Calculated properties

crystal  symmetry  theory  remark  result  experimental value
cubic perovskite LaAlO<sub>3</sub>  -  MACE-MPA-0 (machine-learned potential)  -  relative energy E<sub>rel</sub> (reference: R-3c structure) 7.03 meV atom⁻¹  -
L12 FePt3  Pm-3m  WC  not the ground state  net magnetic moment μ 1.08 Bohr magnetons per atom  FePt3 (disordered, Fm-3m): saturation moment per atom = 1 μB (disordered by plastic deformation, 24.9 at.% Fe)